Computed values

## ScIn3AlN5 (100) surface (space group Imm2, No. 44), 5.1 Å slab
DFT (PBEsol) results
remark: doubtful: the cell's symmetry or starting geometry may have kept it from a lower structure
WF: 4.47 eV

## Al3B4N6As (space group R3m, No. 160), point defect P(N) (site 1 of 6), P doping level: 4.17%
MS0 results
N(E) within ~0.4 eV of E_F: 0.042 states/eV per atom

## Zr2Si (space group I4/mcm, No. 140), point defect Sn(Si), 1 of 8 replaced
DFT (PBEsol) results
substitution energy: 1.26 eV

## SrBe2N2 (100) surface (space group I4/mcm, No. 140), 5.6 Å slab
HSE06 hybrid DFT results
surface energy per unit area: 2.09 J/m²